Simulation summary

DFT-r2SCAN gives the (001) facet of AgAs₂ [P2₁/c] (15.4 Å thick film) a mean nearest-neighbour distance of 2.447 Å, a distance between the top and bottom atomic planes of the slab of 14.88 Å and a shortest interatomic distance of 2.272 Å.

DFT-PBEsol predicts that the (112̄0) facet of BaMgAsH [P3m1] (4.5 Å thick film) has an E_vac − E_CBM of 2.27 eV.

DFT-PBEsol gives neutral Pb_Se (next to 3 Ba, 2 Pb and 1 Sr) in Ba₂SrPbSe₄ [P2/m] (32-atom simulation cell, with respect to the elemental phases) a defect formation energy of 4.17 eV.

PET-OMat-S (machine-learned potential) predicts that Y₂ZrP₃ [I4/mmm] has a stiffness matrix element C44 of 44.62 GPa, a Poisson's ratio ν_H in the Hill approximation of 0.237, a longitudinal wave speed c_L in a polycrystal of 6.166 km s⁻¹, a v_t (polycrystal) of 3.621 km s⁻¹ and a θ_D from elastic constants of 432.3 K.